{"formula": "Hg2GeBi4", "sg": "Pm, #6", "xc": "r²SCAN+rVV10", "calculated density [g/cm³]": 9.86, "density of states at the Fermi level [per eV per atom]": 0.14}
{"formula": "Ni2CoGe2", "sg": "Cmcm, #63", "xc": "r²SCAN", "calculated density [g/cm³]": 8.74, "formation energy with respect to competing phases [meV per atom]": 60, "cohesive energy per atom [eV/atom]": 4.51, "density of states at the Fermi level [per eV per atom]": 0.28}
{"formula": "InAg2SbO6", "sg": "C2/c, #15", "xc": "r²SCAN+rVV10", "calculated density [g/cm³]": 7.12, "formation energy with respect to competing phases [meV per atom]": 78, "cohesive energy per atom [eV/atom]": 3.96, "density of states at the Fermi level [per eV per atom]": 0.35}
{"formula": "MnMgGe", "sg": "P4/nmm, #129", "xc": "r²SCAN", "calculated density [g/cm³]": 4.79, "formation energy with respect to competing phases [meV per atom]": -36, "cohesive energy per atom [eV/atom]": 3.24, "density of states at the Fermi level [per eV per atom]": 0.29}
{"formula": "Ru4Ac8O19", "sg": "P-4, #81", "xc": "GGA-PBEsol", "calculated density [g/cm³]": 8.52, "formation energy with respect to competing phases [meV per atom]": 98}
{"formula": "Gd3Lu5O12", "sg": "R-3", "xc": "r²SCAN", "calculated density [g/cm³]": 8.77, "cohesive energy per atom [eV/atom]": 7.19}
{"formula": "Sn3IrFe4Ta2Ti", "sg": "I-4m2, #119", "xc": "r²SCAN", "calculated density [g/cm³]": 11.12, "cohesive energy per atom [eV/atom]": 5.25, "density of states at the Fermi level [per eV per atom]": 0.328}
{"formula": "Hg2Mn3Ba3As3", "sg": "P4/nmm, #129", "xc": "r²SCAN", "calculated density [g/cm³]": 6.74, "formation energy with respect to competing phases [meV per atom]": 46, "cohesive energy per atom [eV/atom]": 3.14, "density of states at the Fermi level [per eV per atom]": 0.58}
{"formula": "TiAu2Si", "sg": "I4/mmm, #139", "xc": "r²SCAN", "calculated density [g/cm³]": 12.24, "formation energy with respect to competing phases [meV per atom]": 102, "cohesive energy per atom [eV/atom]": 4.35, "density of states at the Fermi level [per eV per atom]": 0.52}
{"formula": "AlNiGe", "sg": "F-43m, #216", "case": "no spin", "xc": "r²SCAN", "calculated density [g/cm³]": 6.02, "cohesive energy per atom [eV/atom]": 4.46, "density of states at the Fermi level [per eV per atom]": 0.332}
{"formula": "Hf3Si", "sg": "I-4, #82", "xc": "r²SCAN", "calculated density [g/cm³]": 11.79, "formation energy with respect to competing phases [meV per atom]": 54, "cohesive energy per atom [eV/atom]": 6.48, "density of states at the Fermi level [per eV per atom]": 0.92}
{"formula": "TiZnLiF7", "sg": "R3, #146", "xc": "r²SCAN", "calculated density [g/cm³]": 2.37, "formation energy with respect to competing phases [meV per atom]": 84, "cohesive energy per atom [eV/atom]": 4.59}
{"formula": "Ga2O5Se", "sg": "P1, #1", "xc": "r²SCAN+rVV10", "calculated density [g/cm³]": 4.93, "formation energy with respect to competing phases [meV per atom]": 20, "cohesive energy per atom [eV/atom]": 4.49}
{"formula": "Co2Sm2Si2B", "sg": "C2/m, #12", "xc": "r²SCAN", "calculated density [g/cm³]": 7.08, "formation energy with respect to competing phases [meV per atom]": 29, "density of states at the Fermi level [per eV per atom]": 0.42}
{"formula": "FeHfNS2", "sg": "I4/mmm", "xc": "r²SCAN+rVV10", "calculated density [g/cm³]": 6.68, "formation energy with respect to competing phases [meV per atom]": 390, "cohesive energy per atom [eV/atom]": 5.43, "density of states at the Fermi level [per eV per atom]": 0.23}
{"formula": "HfYLaSe5", "sg": "P2_1/c, #14", "xc": "r²SCAN+rVV10", "calculated density [g/cm³]": 6.96, "formation energy with respect to competing phases [meV per atom]": 23, "cohesive energy per atom [eV/atom]": 5.59}
{"formula": "Mg3CoNiAl", "sg": "F-43m", "xc": "r²SCAN", "calculated density [g/cm³]": 3.77, "formation energy with respect to competing phases [meV per atom]": 44, "cohesive energy per atom [eV/atom]": 3.22, "density of states at the Fermi level [per eV per atom]": 0.36}
{"formula": "Bi3Cr2", "sg": "P-3m1, #164", "xc": "r²SCAN+rVV10", "calculated density [g/cm³]": 9.14, "formation energy with respect to competing phases [meV per atom]": 45, "cohesive energy per atom [eV/atom]": 2.98, "density of states at the Fermi level [per eV per atom]": 0.20}
{"formula": "RuZrB2", "sg": "Pnma, #62", "xc": "r²SCAN", "calculated density [g/cm³]": 7.75, "formation energy with respect to competing phases [meV per atom]": 20, "cohesive energy per atom [eV/atom]": 6.88, "density of states at the Fermi level [per eV per atom]": 0.23}
{"formula": "K3NaSeSCO3", "sg": "P1, #1", "xc": "r²SCAN", "calculated density [g/cm³]": 2.34, "formation energy with respect to competing phases [meV per atom]": 41, "cohesive energy per atom [eV/atom]": 4.08}
{"formula": "SnIn2SrN4", "sg": "P3_121, #152", "xc": "r²SCAN", "calculated density [g/cm³]": 6.26, "cohesive energy per atom [eV/atom]": 3.87}
{"formula": "NiHfAs2", "sg": "R-3m, #166", "xc": "r²SCAN+rVV10", "calculated density [g/cm³]": 9.63, "formation energy with respect to competing phases [meV per atom]": 47, "cohesive energy per atom [eV/atom]": 5.15, "density of states at the Fermi level [per eV per atom]": 0.38}
{"formula": "AlScCa3Sb4", "sg": "P4_1, #76", "xc": "r²SCAN", "calculated density [g/cm³]": 4.27, "formation energy with respect to competing phases [meV per atom]": 68, "cohesive energy per atom [eV/atom]": 3.65}
{"formula": "Bi4Mg5Ba", "sg": "P-3m1, #164", "xc": "r²SCAN+rVV10", "calculated density [g/cm³]": 5.93, "formation energy with respect to competing phases [meV per atom]": 7, "cohesive energy per atom [eV/atom]": 2.69}